underdense amorphous InGaZnO₄ of density 5.24 g/cm³, O atom (neighbours Ga at 1.81 Å (which has 3 O), Ga at 1.86 Å (4 O), Zn at 2.13 Å (4 O); 3.41 Å from the defect) at an O vacancy (charge +1; the missing O was bonded to 2 Ga and 1 Zn; nearest metals Ga at 1.8 Å, Ga at 1.8 Å, Zn at 2.1 Å, Zn at 2.9 Å and Zn at 3.6 Å) by r2SCAN (remark: a learned potential made the glass; the structure isn't a minimum in HSE06; this form is never the stable one in HSE06) -> N_s↑ − N_s↓ in the atom's PAW sphere 0.004 electrons, l = 1 projected spin population in the atom's PAW augmentation sphere 0.056 electrons
amorphous Ga-Zn oxide (Ga:Zn = 5:1), Zn atom (neighbours O at 1.92, 1.97, 2.03, 2.10 and 2.37 Å; nearest metal Zn at 3.00 Å; 4.25 Å from the defect) at an O vacancy holding two H (charge +1; as unbonded H and H on metal; the missing O was bonded to 3 Ga; nearest metals Ga at 1.7 Å, Ga at 2.1 Å, Ga at 2.5 Å, Ga at 3.0 Å and Ga at 3.4 Å) by HSE06 on r²SCAN geometries (remark: a learned potential made the glass; this form is never the stable one in HSE06) -> N_s↑ − N_s↓ in the atom's PAW sphere 0.001 electrons, l = 1 projected spin population in the atom's PAW augmentation sphere 0.001 electrons, d component of the site-projected spin magnetisation (PAW sphere) 0.001 electrons
amorphous In-Ga-Zn-O (In:Ga:Zn = 1:3:2), Zn atom (neighbours O at 1.94, 2.02, 2.05 and 2.13 Å; nearest metal Ga at 2.95 Å; 1.86 Å from the defect) at an O vacancy (charge +1; the missing O was bonded to 2 Ga and 1 Zn; nearest metals Ga at 1.6 Å, Zn at 1.9 Å, Ga at 2.5 Å, Ga at 3.0 Å and In at 3.5 Å) by r2SCAN (remark: a learned potential made the glass; it may ionize in a larger cell; this form is never the stable one in HSE06) -> N_s↑ − N_s↓ in the atom's PAW sphere 0.011 electrons, l = 1 projected spin population in the atom's PAW augmentation sphere 0.008 electrons, d component of the site-projected spin magnetisation (PAW sphere) 0.006 electrons